Computed values

We ran r2SCAN on Ru2La2B2C (C2/m, No. 12) and found that its Drude plasma frequency is 2.81 eV, its v_F,rms is 3.39 ×10⁵ m/s, its interconnect figure of merit ρλ is 23.0 ×10⁻¹⁶ Ω m², its minimum plasma frequency is 1.71 eV, its ω_p,max is 3.55 eV and its resistivity scaling figure of merit ρλ for the best axis is 15.4 ×10⁻¹⁶ Ω m². When ZnRhZr2 (Amm2, No. 38) is calculated with r2SCAN, the C_abs/V of a small sphere in water (400–700 nm) is 15 μm²/μm³ and the C_abs/V of a small sphere in water (700–1350 nm) is 4.3 μm²/μm³. We ran HSE06 on AgInTe2 (silver indium telluride) (Pna2_1, No. 33) and found that its theoretical min. direct gap is 1.07 eV, its theoretical band gap with SOC is 0.82 eV and its theoretical direct band gap with SOC is 0.82 eV. Experiment gives AgInTe2 (I-42d) a smallest direct gap of 1.12 eV (300 K, absorption) and a band gap of 0.95 eV (300 K, thermal gap). We ran r2SCAN on RhPt6Cu (C2/m) and found that its electronic density of states N(E_F) with SO coupling is 1.27 per eV per atom and its E_coh (SOC) is 5.06 eV/atom. When orthorhombic perovskite terbium scandate is calculated with r2SCAN, the n(Tb 5d) per atom summed over filled states is 1.2, the mean energy of the filled terbium 5d states measured from the valence band edge is -2.25 eV, the n(Sc 3d) per atom summed over filled states is 1.2, the mean energy of the filled scandium 3d states measured from the valence band edge is -2.26 eV, the n(O 2p) per atom summed over filled states is 5.0 and the mean energy of the filled oxygen 2p states measured from the valence band edge is -1.64 eV. When Sr2OIBr (C2/m, No. 12) is calculated with r2SCAN, the r2SCAN gap without SOC is 4.10 eV. We ran r2SCAN+rVV10 on MnLaFrSe3 (Cmcm, No. 63) and found that its c-axis electron effective mass is 1.3 m0, its electron effective mass along the a axis is 3.3 m0 and its m_e*[010] is 17 m0. We ran r2SCAN+U on NpTlLiBr5 (C2/c, No. 15) and found that its average Bader volume per Li atom is 4.0 Å3, its average Bader volume per Tl atom is 35.8 Å3, its average Bader volume per Np atom is 22.3 Å3 and its average Bader volume per Br atom is 43.6 Å3. We ran r2SCAN on La2PdPt3Si4 (P-4m2) (remark: metallic, and in good metals electrons carry most of the heat) and found that its Pugh's ratio B/G is 2.45, its v_l is 4.83 km s⁻¹, its transverse elastic wave velocity v_t is 2.48 km s⁻¹, its average sound velocity is 2.78 km s⁻¹, its Debye temperature is 314 K and its minimum phonon thermal conductivity is 0.78 W/m·K. When NaOH·4H2O (C2) is calculated with r2SCAN+rVV10, the n(O 2p) per atom summed over filled states is 5.1, the mean energy of the filled oxygen 2p states measured from the valence band edge is -2.81 eV, the n(H 1s) per atom summed over filled states is 0.4 and the mean energy of the filled hydrogen 1s states measured from the valence band edge is -6.00 eV. When FeRh6Cu (P4/mmm) is calculated with r2SCAN, the reflectivity for light of wavelength 450 nm is 73 %, the reflectivity for light of wavelength 550 nm is 77 %, the reflectivity for light of wavelength 633 nm is 78 % and the reflectivity for light of wavelength 650 nm is 77 %. When Cs2AgNbSe4 (Fddd) is calculated with r2SCAN+rVV10, the effective mass of holes in the a direction is 0.78 m0, the m_h* along b is 2.7 m0 and the effective hole mass along the crystallographic c axis is 17 m0. We ran r2SCAN+rVV10 on Ag4Te3Se2 (C2/m) and found that its n(Ag 4d) per atom summed over filled states is 9.8, its occupied Ag 4d band centre relative to E_F is -4.43 eV, its n(Te 5s) per atom summed over filled states is 1.9, its occupied Te 5s band centre relative to E_F is -11.31 eV, its n(Te 5p) per atom summed over filled states is 4.3 and its occupied Te 5p band centre relative to E_F is -3.00 eV. When BaTiRuP2 (I-4m2) is calculated with r2SCAN, the absorptive part ε_2 of the interband dielectric function averaged from 800 to 2500 nm is 14. We ran r2SCAN+rVV10 on Hf3Po2 (I4/mmm, No. 139) and found that its L* value is 69, its a* coordinate in CIELAB color space is -2, its CIELAB yellow-blue coordinate b* is -3 and its C* value in CIELAB color space is 4. We ran r2SCAN on Mn6DyGe6 (P6/mmm, No. 191) and found that its interband imaginary permittivity ε″ at 0.5 eV is 54, its interband imaginary permittivity ε″ at 0.75 eV is 31, its interband imaginary permittivity ε″ at 1 eV is 34, its interband imaginary permittivity ε″ at 1.25 eV is 31, its interband imaginary permittivity ε″ at 1.5 eV is 28 and its interband imaginary permittivity ε″ at 2 eV is 24.